{"compound": "bare Si(100)-p(2×2) with asymmetric dimers", "system": "reaction AlCl3 → AlCl2* + Cl* (dissociative adsorption), 1.18 nm² surface cell", "method": "r2SCAN+rVV10", "remark": "this method missed its lab check on barriers; a lower path may exist; the saddle may be that of another motion", "activation energy from the adsorbed state [eV]": 0.47, "TS energy relative to isolated reactants [eV]": -1.74, "barrier ΔE‡ to the back reaction [eV]": 0.34}
{"compound": "amorphous Al₂O₃ surface with an OH density of 7.2 nm⁻²", "system": "reaction O-H* + TiCl4 → O-TiCl3* + HCl (first ligand exchange), surface cell area 1.11 nm²", "method": "HSE06-D3(BJ)//r2SCAN+rVV10", "remark": "r2SCAN+rVV10 missed its lab check on barriers; a lower path may exist; one patch of a glass that a learned potential made; other bonds change too", "activation energy from the adsorbed state [eV]": 0.67, "E_TS relative to separated reactants [eV]": -1.08, "ΔE‡_rev (adsorbed products) [eV]": 0.33, "overall kinetic barrier for reaction and desorption (largest cumulative climb between any state and a later one) [eV]": 0.67}